Computed values

compound  symmetry  case  method  remark  result
KCl  Immm  Vac_K⁰ defect, -1% biaxial (110) strain, 32-atom supercell, Cl-rich conditions  PBEsol  -  E_form 1.34 eV
CoPtCu5  Cm  (010) surface, 5.2 Å film  PBEsol  -  surface formation energy 2.03 J/m²
Cd2Zn3S4Se  R3m  -  r²SCAN  -  a 3.973 Å; c 49.26 Å
Ta5NbCN2  P1  -  PBE  -  mass per unit volume 14.07 g/cc; average nearest-neighbor distance 2.170 Å; a 4.951 Å; b 5.340 Å; c 5.346 Å; average nearest-neighbor distance around N (CN = 6) 2.171 Å
InAl3As4  Cm  (010) surface, 10.2 Å film  PBEsol  -  surface formation energy 0.72 J/m²
TiSTe  -  Vac_Te⁰ defect in a sheet, +3% in-plane biaxial strain, 36-atom supercell  AM05  doubtful  work function φ 4.91 eV
Al3PAs2  Cm  P_i⁰ defect, 36-atom simulation cell  r²SCAN  -  net magnetic moment of the simulation cell (spin only) 1 μ_B; highest spin moment of any atom 0.156 μ_B
W3MoO12  Pmm2  F_O defect (site 5 of 5), site fraction 1/24  PBE  doubtful  average distance from the impurity site to its closest neighbour 2.006 Å